Simulation summary

According to r²SCAN+rVV10, the reaction Si-O + H2 → Si-H + H-O of one molecule with one Si-O bond in OSG network (SiCOH) of composition Si22C22O33H66 with as many CH3 groups as silicon atoms (selected typical bond: 1.63 Å, target Si coordination: 3 O and 1 C, leaving O coordination: 2 Si, bond angle at that O: 148°, reported for the reaction's final state) (remark: the glass is a bond-switching model) has a d(Si–O) between the attacked and leaving atoms of 2.95 Å, a d(Si–H) between the attacked atom and the attacking atom from the molecule of 1.48 Å, a H–H separation between the attacking and transferring atoms of the molecule of 2.88 Å and a separation between the departing oxygen and the hydrogen being transferred of 0.97 Å.
At the r²SCAN+rVV10 level, the reaction Si-O + H2S → Si-SH + H-O of one molecule with one Si-O bond in organosilica glass (SiCOH) with Si:CH3 = 3:2 (model composition Si27C18O45H54) (reactant complex at a single typical site: bond length 1.63 Å, Si under attack with 3 O and 1 C neighbors, departing O with 2 Si neighbors and a bond angle of 148°) (remark: the glass is a bond-switching model) shows a d(Si–O) between the attacked and leaving atoms of 1.63 Å, a distance from the molecule-derived S to the attacked Si site of 3.73 Å, a separation between the incoming molecule's S and the transferred H of 1.34 Å and a separation between the departing oxygen and the hydrogen being transferred of 2.50 Å.
According to r²SCAN+rVV10, the reaction Si-O + H2 → Si-H + H-O of one molecule with one Si-O bond in a-SiOCN containing 11 at.% H (Si40O40N18C10H14 cell) (selected typical bond: 1.63 Å, target Si coordination: 3 O and 1 C, leaving O coordination: 2 Si, bond angle at that O: 160°, reported for the reaction's final state) (remark: the glass is a bond-switching model) has a d(Si–O) between the attacked and leaving atoms of 2.28 Å, a d(Si–H) between the attacked atom and the attacking atom from the molecule of 1.47 Å, a H–H separation between the attacking and transferring atoms of the molecule of 3.09 Å and a separation between the departing oxygen and the hydrogen being transferred of 0.97 Å.
According to r²SCAN+rVV10, the reaction Si-O + H2 → Si-H + H-O of one molecule with one Si-O bond in borophosphosilicate glass (BPSG) with 3 B and 2 P atoms per 14 Si atoms (Si28B6P4O75 cell) (product of attack on a representative 1.61 Å Si–O bond, attacked Si initially coordinated by 4 O, leaving O by 2 Si at 137° to that bond) (remark: the glass is a bond-switching model) has a d(Si–O) between the attacked and leaving atoms of 2.97 Å, a d(Si–H) between the attacked atom and the attacking atom from the molecule of 1.46 Å, a H–H separation between the attacking and transferring atoms of the molecule of 3.42 Å and a separation between the departing oxygen and the hydrogen being transferred of 0.97 Å.
According to r²SCAN+rVV10, the reaction Si-O + NH3 → Si-NH2 + H-O of one molecule with one Si-O bond in amorphous SiOₓ with x = 1.75 (modelled as Si40O70) (at one 1.63 Å bond picked for a low product, with the attacked Si bonded to 4 O, and the leaving O to 2 Si at an angle of 139° to the bond, in the product) (remark: the glass is a bond-switching model) has a d(Si–O) between the attacked and leaving atoms of 3.45 Å, a distance from the molecule-derived N to the attacked Si site of 1.71 Å, a separation between the incoming molecule's N and the transferred H of 1.75 Å and a separation between the departing oxygen and the hydrogen being transferred of 1.00 Å.
According to r²SCAN+rVV10, the reaction Si-O + HCl → Si-Cl + H-O of one molecule with one Si-O bond in amorphous fluorinated silicon oxide (SiOF) with 7 at.% fluorine (simulation cell Si36F8O68) (activated complex for one scissile bond (1.63 Å, chosen for a low TS), attacked Si center bound to 4 O, leaving-group O to 2 Si at 132° to the scissile bond) (remark: the glass is a bond-switching model; the highest of 2 saddles) has a d(Si–O) between the attacked and leaving atoms of 2.21 Å, a distance from the molecule-derived Cl to the attacked Si site of 2.12 Å, a separation between the incoming molecule's Cl and the transferred H of 2.43 Å and a separation between the departing oxygen and the hydrogen being transferred of 0.98 Å.
According to r²SCAN+rVV10, the reaction Si-O + H2O → Si-OH + H-O of one molecule with one Si-O bond in non-crystalline La2Si2O7 (at one 1.64 Å bond picked as typical, with the attacked Si bonded to 4 O, and the leaving O to 1 Si and 2 La at angles of 95° and 118° to the bond, at the transition state) (remark: a learned potential made the glass; other bonds change too; the highest of 3 saddles; a higher saddle may lie on the way) has a d(Si–O) between the attacked and leaving atoms of 2.32 Å, a distance from the molecule-derived O to the attacked Si site of 1.75 Å, a separation between the incoming molecule's O and the transferred H of 2.72 Å and a separation between the departing oxygen and the hydrogen being transferred of 0.97 Å.
At the r²SCAN+rVV10 level, the reaction Si-O + H2 → Si-H + H-O of one molecule with one Si-O bond in OH-containing amorphous SiO2 (OH/Si molar ratio 1/6, cell composition Si36O75H6) (product of attack on a representative 1.62 Å Si–O bond, attacked Si initially coordinated by 4 O, leaving O by 2 Si at 131° to that bond) (remark: the glass is a bond-switching model) shows a d(Si–O) between the attacked and leaving atoms of 2.39 Å, a d(Si–H) between the attacked atom and the attacking atom from the molecule of 1.45 Å, a H–H separation between the attacking and transferring atoms of the molecule of 2.87 Å and a separation between the departing oxygen and the hydrogen being transferred of 0.99 Å.
At the r²SCAN+rVV10 level, the reaction Si-O + H2 → Si-H + H-O of one molecule with one Si-O bond in hybrid organosilica glass (SiCOH) with CH2 substituted for one in four bridging oxygens (simulation cell Si32C16O48H32) (in the product state for one 1.63 Å bond selected for its low-energy transition state, attacked Si coordinated to 3 O and 1 C, leaving O to 2 Si at 138° to that bond) (remark: the glass is a bond-switching model) shows a d(Si–O) between the attacked and leaving atoms of 3.49 Å, a d(Si–H) between the attacked atom and the attacking atom from the molecule of 1.47 Å, a H–H separation between the attacking and transferring atoms of the molecule of 1.50 Å and a separation between the departing oxygen and the hydrogen being transferred of 0.97 Å.
According to r²SCAN+rVV10, the reaction Si-O + H2O → Si-OH + H-O of one molecule with one Si-O bond in non-crystalline Si4O5N2 (reactant complex at a single typical site: bond length 1.62 Å, Si under attack with 3 O and 1 N neighbors, departing O with 2 Si neighbors and a bond angle of 124°) (remark: a learned potential made the glass) has a d(Si–O) between the attacked and leaving atoms of 1.62 Å, a distance from the molecule-derived O to the attacked Si site of 3.32 Å, a separation between the incoming molecule's O and the transferred H of 0.97 Å and a separation between the departing oxygen and the hydrogen being transferred of 3.43 Å.
At the r²SCAN+rVV10 level, the reaction Si-O + H2O → Si-OH + H-O of one molecule with one Si-O bond in non-crystalline Na2Si2O5 (at one 1.63 Å bond picked as typical, with the attacked Si bonded to 4 O, and the leaving O to 2 Si and 1 Na at angles of 117° and 122° to the bond, in the product) (remark: a learned potential made the glass; other bonds change too) shows a d(Si–O) between the attacked and leaving atoms of 3.59 Å, a distance from the molecule-derived O to the attacked Si site of 1.78 Å, a separation between the incoming molecule's O and the transferred H of 3.22 Å and a separation between the departing oxygen and the hydrogen being transferred of 1.04 Å.
According to r²SCAN+rVV10, the reaction Si-O + H2O → Si-OH + H-O of one molecule with one Si-O bond in amorphous CaMgSi2O6 (at one 1.68 Å bond picked as typical, with the attacked Si bonded to 4 O, and the leaving O to 2 Si and 1 Ca at angles of 89° and 124° to the bond, with the molecule beside it, before it reacts) (remark: a learned potential made the glass; other bonds change too) has a d(Si–O) between the attacked and leaving atoms of 1.66 Å, a distance from the molecule-derived O to the attacked Si site of 3.64 Å, a separation between the incoming molecule's O and the transferred H of 1.00 Å and a separation between the departing oxygen and the hydrogen being transferred of 3.42 Å.